Simulation summary

With r2SCAN+rVV10, we obtain for Tl2Ca3Cl8 in C2/m an E_hull of 44 meV/atom, a cohesive energy of 3.97 eV/atom, a density ρ of 3.29 g cm⁻³ and an energy of formation including the spin-orbit interaction of -2.261 eV/atom. Calculations on AgPdF6 in P-1 with r2SCAN yield a number of electrons in occupied 4d states per Ag atom of 9.3, an occupied Ag 4d band center relative to the valence band maximum of -2.42 eV, a number of electrons in occupied 4d states per Pd atom of 7.5, an occupied Pd 4d band center relative to the valence band maximum of -3.78 eV, a number of electrons in occupied 2p states per F atom of 5.5 and an occupied F 2p band center relative to the valence band maximum of -3.28 eV. Calculations on SmMgPt in P-62m with r2SCAN yield a mean Sm Bader volume of 19.8 Å³, a mean Mg Bader volume of 7.3 Å³ and a mean Pt Bader volume of 38.7 Å³. Calculations on MnIn2F6 in P-1 with r2SCAN+U (remark: Some of its fitted couplings may be false, so none of these values can be relied on) yield a Weiss temperature of -3.6 K.